{"formula": "Rh3Si4", "sg": "#62", "xc": "rev-vdW-DF2", "harmonic enthalpy of formation at 298 K [eV/atom]": -0.673}
{"formula": "σ-AlTa2", "sg": "#136", "xc": "optB88-vdW//rev-vdW-DF2", "harmonic enthalpy of formation at 298 K [eV/atom]": -0.231}
{"formula": "CuI", "sg": "#186", "xc": "optB88-vdW//rev-vdW-DF2", "remark": "not checked against measurements", "harmonic enthalpy of formation at 298 K (from solid Cu and I2 gas at 1 bar) [eV/atom]": -0.366}
{"formula": "RuB2", "sg": "Pmmn", "xc": "rev-vdW-DF2", "remark": "not checked against measurements; has imaginary modes", "harmonic enthalpy of formation at 298 K [eV/atom]": -0.289}